rev-vdW-DF2 with HSE06 band edges gives molybdenum at the cadmium position in greenockite (CdS) (each chemical potential set to the energy per atom of the pure element) (remark: not checked against measurements) a formation energy with Fermi level in mid gap of 1.91 eV and a most stable charge with Fermi level in mid gap of 2 e.
HSE06 gives iridium at the titanium position in rutile (TiO2) (each chemical potential set to the energy per atom of the pure element) (remark: a hybrid suits this metal reservoir poorly; not checked against measurements) a formation energy with Fermi level in mid gap of 7.62 eV, a most stable charge with Fermi level in mid gap of 0.00 e, a formation energy with Fermi level at valence band top (charge +3) of 4.70 eV, a formation energy with Fermi level at valence band top (charge +2) of 5.08 eV, a formation energy with Fermi level at valence band top (charge +1) of 6.08 eV and a formation energy with Fermi level at valence band top (charge 0) of 7.62 eV.
r²SCAN+rVV10 with HSE06 band edges gives gold at the indium position in InP (each chemical potential set to the energy per atom of the pure element) (remark: not checked against measurements) a formation energy with Fermi level in mid gap of 2.29 eV and a most stable charge with Fermi level in mid gap of -1 e.
HSE06 predicts that S on N's site in YAl3N4 (Cm) (an ordered alloy, on the 2a site with 4 Al neighbours at a mean 2.02 Å, with the pure elements as reservoirs) (remark: not checked against measurements) has a formation energy with Fermi level in mid gap of -1.40 eV, a most stable charge with Fermi level in mid gap of 1 e and a formation energy with Fermi level at valence band top (charge +1) of -3.27 eV.
rev-vdW-DF2 with HSE06 band edges predicts that Br on Si's site in beta-MoSi2 (P6222) (with the pure elements as reservoirs) (remark: an unsure finite-size correction; not checked against measurements) has a formation energy with Fermi level in mid gap of 5.30 eV and a most stable charge with Fermi level in mid gap of -1 e.
r²SCAN with HSE06 band edges gives silicon at the oxygen position in ordered Hf0.5Zr0.5O2 (Cmmm, orthorhombic) (at the 4g Wyckoff position with 1 Hf and 2 Zr nearest neighbors averaging 2.10 Å, chemical potentials fixed at their pure-element values) (remark: an unsure finite-size correction; not checked against measurements) a formation energy with Fermi level in mid gap of 3.94 eV and a most stable charge with Fermi level in mid gap of 6 e.
HSE06 gives cadmium at the aluminum position in AlN (each chemical potential set to the energy per atom of the pure element) (remark: not checked against measurements) a formation energy with Fermi level in mid gap of 4.90 eV, a most stable charge with Fermi level in mid gap of -1 e, a formation energy with Fermi level at valence band top (charge +1) of 6.34 eV, a formation energy with Fermi level at valence band top (charge 0) of 6.72 eV and a formation energy with Fermi level at valence band top (charge -1) of 7.70 eV.
rev-vdW-DF2 with HSE06 band edges predicts that hafnium at the tungsten position in tungstenite (WS2) (P6_3/mmc, hexagonal) (each chemical potential set to the energy per atom of the pure element) (remark: not checked against measurements) has a formation energy with Fermi level in mid gap of -1.24 eV and a most stable charge with Fermi level in mid gap of -2 e.